Simulation summary

Within r2SCAN, B2NP [P-4m2] (-3% biaxial strain in the (110) plane) is found to have a strain energy of 29.76 meV/atom and a mean in-plane stress σ_∥ (positive = tensile) of -19.01 GPa.
Within TPSS, wurtzite CdSe [P63mc] (-2% biaxial strain in the (10-10) plane) is found to have a strain energy of 4.885 meV/atom and a mean in-plane stress σ_∥ (positive = tensile) of -1.247 GPa.
Within r2SCAN, TaVTi4Ga2 [I4/mmm] is found to have a minimum optical phonon frequency ω_min at the Γ point (imaginary modes negative) of 95.86 cm-1.
Within SevenNet-l3i5 (machine-learned potential), cobalt nickel tungsten phosphide (CoNiW2P4) [P-3m1] (remark: without LO-TO splitting) is found to have an ω_max(Γ) of 389 cm-1.
NiCuAl intermetallic [Imma] (at the lattice parameters of TiCuAl) was studied in HSE06, where its electronic density of states near the Fermi level (within about 0.2 eV) equals 0.347 states/eV per atom.
Within B3PW91, alpha-SnS [Pnma] is found to have a calculated smallest direct gap of 2.269 eV. Experimentally, it has a smallest direct gap of 1.3 eV (orthorhombic, bulk).
Within HSE12s+SOC, Ti4Ru3Ag intermetallic [Pmmm] (at the lattice parameters of Ti4Ru3Cu) is found to have an electronic density of states near the Fermi level (within about 0.2 eV) of 0.522 states/eV per atom.
strontium arsenide (SrAs3) [C2/m] was studied in SevenNet-l3i5 (machine-learned potential), where its formation energy per atom equals -0.6 eV/atom.